DFT results

gas-phase reaction GeCl3(NH2) → GeCl3 + NH2 / PBE0-D3(BJ) / length of the Ge-N bond to the dissociating ligand before dissociation 1.799 Å / total Wiberg-Mayer bond order to the dissociating ligand 0.92 / relaxed bond force constant k_relaxed for the bond that dissociates 350 N/m / Q_Bader(L), L = leaving ligand, reactant geometry -0.45 e / D_e to unrelaxed fragments 355 kJ mol⁻¹
a free-standing (101) film of 6 cation layers cut from tetragonal (P42/nmc) HfO2, indexed on a 3.6 × 3.6 × 5.2 Å cell, bare, doped with 2 Nd for Hf and 1 O vacancy per 45 Å² cell, dopants in the second cation layer / r2SCAN+rVV10 (remark: not checked against measurements; the doped film is only metastable; the k-mesh can miss a band edge; 4f levels left out) / depth of the valence band maximum below the vacuum level of the face near the dopants 5.80 eV / ionization energy I of the face farther from the dopants 7.15 eV / χ (dopant-side surface) 2.01 eV / electron affinity (E_vac − E_C), far face 3.36 eV / calculated electronic band gap (counting any surface states) 3.80 eV
the aqueous cleavage of the Si-H bond of Si(OH)3-H by water, 3 further explicit waters, in pure water, an alternative to the lowest path found, associative path / ωB97M-V/SMD//B3LYP-D4 (remark: this method missed its lab check) / Gibbs free energy barrier at 25 °C (largest rise from the reactants or any preceding minimum) 109.8 kJ mol⁻¹
elementary step SiH₃N(C(CH₃)(NCH₃))(CH₃)* → SiH₃* + Me-amd* on the silicon-terminated (111) surface of CoSi₂, Me-amd: N,N'-dimethylacetamidinate / harmonic transition-state theory on r2SCAN+rVV10//rev-vdW-DF2 (remark: the same calculation in rev-vdW-DF2 missed its lab check on barriers) / log₁₀ of the forward rate constant k_f (s⁻¹) at 200 °C 5.2 / log₁₀ of the forward rate constant k_f (s⁻¹) at 300 °C 6.3 / log₁₀ of the forward rate constant k_f (s⁻¹) at 400 °C 7.2 / log₁₀(k_−1/s⁻¹), reverse step, per site with θ = 1 for each reacting adsorbate, T = 300 °C -5.4 / log10 of the reactive uptake coefficient per gas-surface collision at T = 300 °C -2.5
diamond (space group Fd-3m) doped with 0.781 at.% substitutional nitrogen on carbon sites (1.4×10²¹ atoms/cm³), periodic impurity array (q = 0), undoped r2SCAN latt. params., site sym. 3m / DFT (r2SCAN) (remark: not checked against measurements) / calculated bandgap shift caused solely by the dopants' lattice strain -0.005 eV
SiO₂ film on Si₃N₄, N atom (bonded to 3 Si at 1.70 to 1.82 Å; 5.8 Å into the amorphous Si3N4 from the interface) in a stack / PBEsol ΔSCF on HSE06 geometries (remark: atoms' shifts narrowly missed their lab check; one small model of the interface) / E_B − ⟨E_B⟩ for N 1s (average taken inside the amorphous Si₃N₄) 0.33 eV / initial-state (IS) term of the N 1s core-level shift (CLS) with the mean line inside the amorphous Si₃N₄ taken as zero 0.34 eV / N 1s final-state shift vs. the mean BE inside the a-Si₃N₄ layer -0.01 eV
β-trisilicon tetranitride, Auᵢ, charge 0, spin 1/2, about C3h symmetry, nucleus: Si with 4 N at 1.73 to 1.77 Å, 2.7 Å from the atom with the most spin, mean of 3 alike / hybrid DFT (HSE06) (remark: the isotropic part lacks core polarization) / ²⁹Si principal hyperfine coupling constant (smallest in magnitude) 2.13 MHz / ²⁹Si hyperfine parameter A_2 (principal values ordered by magnitude) 3.92 MHz / largest-magnitude principal value of the ²⁹Si hyperfine tensor 4.15 MHz
clean surface of InGaZnO₄ in the amorphous phase, Cl atom (bonded to Ta; Cl-Ta 2.26 Å; one of 2 alike) of intact adsorbed TaCl5, surface coverage 0.86 nm⁻² / r2SCAN ΔSCF on r2SCAN+rVV10 geometries (remark: not checked against measurements; one small patch, and a learned potential made the glass; partly dissociated, with a bond stretched by over 18%; a bond of the surface opens) / Cl 2p3/2 CLS (ref. Cl bonded to Ta in TaCl₅ gas, heavy-neighbour distance 2.27 Å) -0.93 eV / initial-state part of the Cl 2p3/2 shift (relative to Cl bonded to Ta in gaseous TaCl5, 2.27 Å from its heavy neighbour) -0.07 eV / final-state (screening) part of the Cl 2p3/2 shift (relative to Cl bonded to Ta in gaseous TaCl5, 2.27 Å from its heavy neighbour) -0.86 eV
α-cristobalite SiO2(101) with 4.9 Si-CH3 per nm², band of the Si-C stretch of CH3 bonded to Si (mixed with the motion of the slab's own bonds; 8 modes per cell), 1.6 nm² cell / DFT-PBEsol (remark: not checked against measurements; less sure, as it couples to atoms that were held) / integrated IR absorption intensity per cell, polarised along the surface normal 40 km/mol
gas-phase electron-impact dissociative ionization SiClI₂ + e⁻ → Cl⁺ + SiI₂ + 2e⁻ / B2GP-PLYP-D3(BJ)//ωB97X-D3(BJ) (remark: not checked against measurements) / thermochemical threshold E_th(0 K) 15.84 eV
SiBCN glass (H atomic fraction 8%, model stoichiometry Si₂₈B₂₄N₅₄C₈H₁₀), reaction Si-N + NH3 → Si-NH2 + H-N of one molecule with one Si-N bond, a single 1.67 Å bond taken as typical, Si under attack has 3 Si–N and 1 Si–C bonds, leaving N bridges 3 Si with angles of 124° and 140° to the attacked bond / r2SCAN on r2SCAN+rVV10 geometries (remark: the same calculation in r2SCAN+rVV10 missed its lab check on reaction energies; the glass is a bond-switching model; other bonds change too; this glass's gap and easiest reactions may be those of defects; the attacked bond doesn't fully break) / reaction energy ΔE referenced to the isolated molecule and the bare glass, negative if favorable 2.98 eV
am-In₂O₃, O atom (bonded to 4 In; 3.43 Å from the defect) at an O vacancy (charge 0; the missing O was bonded to 3 In; nearest metals In at 1.7 Å, In at 2.1 Å, In at 2.3 Å, In at 3.3 Å and In at 4.0 Å) / DFT (r2SCAN) (remark: such values missed their lab check; a learned potential made the glass; the structure isn't a minimum in HSE06; it may ionize in a larger cell; the sign means little, as η is near 1) / ¹⁷O quadrupolar coupling constant C_Q 1.09 MHz / quadrupolar asymmetry parameter η_Q 0.97
amorphous HfO2 with 6.7 OH per nm², reaction [C11H19O2]* + HfCl4 → Cl* + [C11H19O2]HfCl3* at a full inhibitor layer of 2,2,6,6-tetramethyl-3,5-heptanedione (enol) (bound by Hthd + OH* → C11H19O2* + H2O; 1.7 per nm²), 1.19 nm² cell, gas at 10 Pa / transition-state theory on r2SCAN+rVV10 (remark: not checked against measurements; an unconfirmed saddle; in the adsorbed product the ligand only bridges to the surface; one patch of a glass that a learned potential made; with estimated vibrations) / log k_b (base 10, backward reaction, s⁻¹) at 250 °C 4.2
gas-phase reaction SiBrCl3 → SiBrCl2 + Cl / ωB97M-V//PBE0-D3(BJ) (remark: not checked against measurements) / reaction enthalpy at 298 K 456.1 kJ mol⁻¹
clean Mo(110) surface, iodoethane adsorbed, cell footprint 1.12 nm², gas pressure set to 10 Pa / transition-state theory on r2SCAN+rVV10 / log10 of the equilibrium fractional coverage of the molecular (non-dissociated) precursor state at 250 °C, ignoring its reactions 0.0
the gas-phase reaction SiMe3(hfac) → SiMe3 + hfac, hfac: hexafluoroacetylacetonato / a collision-limit estimate on CCSD(T)//PBE0-D3(BJ) (remark: not checked against measurements) / common logarithm of an upper bound on the high-pressure-limit rate constant in s⁻¹ at 200 °C -29.3 / common logarithm of an upper bound on the high-pressure-limit rate constant in s⁻¹ at 300 °C -20.6 / common logarithm of an upper bound on the high-pressure-limit rate constant in s⁻¹ at 400 °C -14.5
4H-carborundum (P6₃mc), Feᵢ, total magnetization (μB): 2 for q = +2, 3 for q = +1, metastable minimum for q = +2 / HISS + one-dimensional multiphonon theory with HSE06 coupling (remark: a lower electronic state was found; from an extrapolated curve; such values missed their lab check badly, and real capture can be far faster) / direct non-radiative multiphonon capture cross-section for holes at 300 K, defect initially in charge state +1 6.7e-18 cm²
Si(111), with one H on each top Si atom, etch step (*Si)GeHF2 + HCl(g) → *SiH + GeHClF2(g) (HCl breaking the last Ge-Si back bond), 1.15 nm² cell / transition-state theory on HSE06-D3(BJ)//r2SCAN+rVV10 with a CCSD(T) cluster correction (remark: r2SCAN+rVV10 missed its lab check on barriers) / decadic logarithm of the barrier-crossing frequency per vacant site in s⁻¹ from the gas at 1 Torr and 25 °C -27.7 / decadic logarithm of the barrier-crossing frequency per vacant site in s⁻¹ from the gas at 1 Torr and 250 °C -14.7 / decadic logarithm of the barrier-crossing frequency per vacant site in s⁻¹ from the gas at 1 Torr and 600 °C -7.7 / log10 of the forward rate constant (s⁻¹) at 25 °C, starting from the adsorbed reactant -22.0 / log10 of the forward rate constant (s⁻¹) at 250 °C, starting from the adsorbed reactant -7.6
slab model of the orthorhombic Pca21 ZrO₂ (100) surface (free-standing, 6 cation layers), polar c axis, coverage of 3 H₂O per 26 Å² on each face / one-shot HSE06 on r2SCAN+rVV10 orbitals and geometries (remark: this method missed its lab check; some molecules are loosely bound and turn easily; sensitive to the arrangement of H; the k-mesh can miss a band edge) / bulk-referenced IP of the surface with the higher vacuum energy 7.31 eV / bulk-referenced ionization potential on the side with the lower vacuum level 7.27 eV
antiparallel bilayer HfS₂ sliding from AbC AcB to AbC BaC stacking, under -4% biaxial strain, stacking listed bottom to top, anions in uppercase / DFT (LDA) (remark: not checked against measurements) / lattice parameter fixed to that of the isolated monolayer at the same strain 3.422 Å / change in the electrostatic potential rise from the vacuum below to the vacuum above -244.7 mV / 2D ferroelectric polarization (half the magnitude of the out-of-plane dipole change per area on switching) 1.083 pC/m / sliding energy barrier 10.08 meV per unit cell / areal sliding energy barrier 0.995 meV Å⁻² / critical shear stress for interlayer sliding 254 MPa
copper interstitial in amorphous GeO₂, for q = +1, averaged over cells with only the lowest-energy site of each counted / DFT (r2SCAN) (remark: this method missed its lab check; a learned potential made the glass) / d_NN of Cu 1.88 Å
the aqueous cleavage of the Ge-N bond of Ge(OH)3-NHGe(OH)3 (a cluster model of the oxidised surface of a nitride of Ge) by water, 3 further explicit waters, in pure water, associative path / ωB97M-V/C-PCM//B3LYP-D4 (remark: this method missed its lab check) / ΔG of the product complex vs. separated reactants (25 °C) -1.1 kJ mol⁻¹
gaseous Zr(NMe2)3(NiPr2) / PBE0-D3(BJ) / dipole moment 0.50 D / HOMO level -5.56 eV / calculated ΔE_HOMO-LUMO 5.28 eV / zero-point vibrational correction 1149.2 kJ mol⁻¹ / standard-state entropy at 298 K 715 J/(mol K) / strongest IR band position (harmonic) 2956 1/cm
electron-impact fragmentation of IrOF gas into the cation IrF⁺ and the atomic anion O⁻ / PBE0-D3(BJ)//ωB97X-D3(BJ) (remark: not checked against measurements; includes a large, rough spin-orbit shift) / thermochemical threshold E_th(0 K) 13.60 eV
alpha-aluminium oxide, Oᵢ, charge +1, spin 1/2, about C1 symmetry, nucleus: O with 4 Al at 1.87 to 1.99 Å, 2.34 Å from the atom with the most spin / r2SCAN on HSE06 geometries / eQV_zz/h at the ¹⁷O nucleus 1.83 MHz / site spin magnetisation (Voronoi-cell integration) 0.044 electrons
gas-phase electron-impact dissociative ionization SiH(SH) + e⁻ → H⁺ + Si(SH) + 2e⁻ / r2SCAN-D4//ωB97X-D3(BJ) (remark: not checked against measurements) / thermochemical threshold E_th(0 K) 16.65 eV
interstitial hydrogen close to the interface between Al₂O₃ and Al₀.₂₅Ga₀.₇₅N(0001), 2.4 Å into amorphous Al₂O₃ from interface 1, Ga face (0001) of Al₀.₂₅Ga₀.₇₅N against Al₂O₃, bonded to 1 O at charge +1 and to 3 Al at charge -1 / hybrid DFT (HSE06) (remark: one site in one model; its depth differs with its charge; this method missed its lab check) / effective U for charge state 0 -3.37 eV
thermal Ru ALD on Ru(101̄5) (Ru(acac)3 + N₂H₄), doses: 10 Pa for 2 s then 100 Pa for 10 s, with 5 s purges, acac: acetylacetonate / a mean-field microkinetic model on optB88-vdW//rev-vdW-DF2 (worse than guessing on published processes) (remark: this model missed its lab check; every site acts as a step edge in the model; the precursor already loosens a ligand as it lands; the model has no sink for the precursor's carbon, so any that stays limits growth) / T_low of the atomic layer deposition window, scanned from 50 to 400 °C 375 °C
Al8Mo3 (C2/m), (010) top surface, current in that plane and perpendicular to [100], single crystal with fully diffuse surfaces / r2SCAN + a Boltzmann size-effect model (remark: not checked against measurements; its bulk resistivity comes from a calculation that missed its lab check; it has a gap in HSE06, so may be no metal) / 295 K resistivity of a 5 nm-thick film 438 μΩ cm / 295 K resistivity of a 10 nm-thick film 321 μΩ cm / 295 K resistivity of a 20 nm-thick film 251 μΩ cm
CH₃N(C)CH₂CHNC* → CH₃N(C)CH₂CH* + CN* on Al/Co-terminated CoAl(110) / harmonic transition-state theory on RPBE//rev-vdW-DF2 / log₁₀ of the forward rate constant k_f (s⁻¹) at 200 °C 2.7 / log₁₀ of the forward rate constant k_f (s⁻¹) at 300 °C 4.5 / log₁₀ of the forward rate constant k_f (s⁻¹) at 400 °C 5.8
Yb-substituted wurtzite GaN (4.17% cation-site substitution), zero external stress, random alloy modelled by one Ga₄₆Yb₂N₄₈ SQS / r2SCAN+rVV10 / cell volume normalized per cation site 23.02 Å3 / lattice parameter ratio c/a 1.624 / average internal parameter u 0.3775
isolated neutral Si–Tc atom pair, lowest electronic state found, unrestricted calculation / scalar-relativistic r2SCAN / S² expectation value at an internuclear distance of 1.8 Å 3.83 / S² expectation value at an internuclear distance of 2 Å 3.97